Formula	Symmetry	Functional	Remark	Formation energy referenced to the P4/mmm phases of Ti3MoCu2 and Ti3MoNi2 [meV atom⁻¹]
Cu3 Mo2 Ni1 Ti6	I4mm	PET-OMat-S (machine-learned potential)	doubtful: the cell and its end members may not have kept one structure	1.120